First-principles data

MnIrCoPb [F-43m], on the lattice of MnIrCoGe
functional: r²SCAN
near-Fermi-level density of states (DOS, window half-width ≈ 0.2 eV): 0.235 states/eV per atom
average band velocity magnitude at EF: 7.469 10⁵ m/s
DOS spin polarization near EF: 69.67 %
polycrystalline shear modulus in the Voigt-Reuss-Hill approximation: 90.97 GPa
Hill Young's modulus EH: 252.2 GPa
elastic constant C11: 424.8 GPa

CoCuAs [P4/nmm, No. 129]
functional: r²SCAN
near-Fermi-level density of states (DOS, window half-width ≈ 0.2 eV): 0.593 states/eV per atom
DOS spin polarization near EF: 40.12 %
maximum spin magnetic moment on a single atom: 0.611 Bohr magnetons

HfSnPt2Se8 [P2/m, No. 10], +0.75% biaxial strain in the (001) plane
functional: rev-vdW-DF2
elastic strain energy: 0.896 meV atom⁻¹
⟨σ∥⟩ (tension positive): 0.840 GPa

CaGaIn [P63/mmc, No. 194]
functional: SevenNet-l3i5 (machine-learned potential)
formation enthalpy: -0.42 eV/atom

AuGaSe2 [R-3m, No. 166]
functional: PET-OMAD-S (machine-learned potential)
formation enthalpy: -0.23 eV/atom

Fe9Al2In [P-3m1, No. 164]
functional: HSE
near-Fermi-level density of states (DOS, window half-width ≈ 0.4 eV): 0.435 states/eV per atom
DOS spin polarization near EF: -47.28 %
maximum spin magnetic moment on a single atom: 3.105 Bohr magnetons

VFe [Imma]
functional: GGA-PBEsol
near-Fermi-level density of states (DOS, window half-width ≈ 0.2 eV): 1.168 states/eV per atom
average band velocity magnitude at EF: 2.524 10⁵ m/s
DOS spin polarization near EF: 27.95 %
maximum spin magnetic moment on a single atom: 1.048 Bohr magnetons
expt.: VFe (Pm-3m): ordered moment = 0.9 μB (for Fe, ordered alloy, sublattice average, slight atomic disorder, neutron diffraction)

NiAg8 [I4/mmm]
functional: GGA-PBEsol
formation enthalpy: 0.08 eV/atom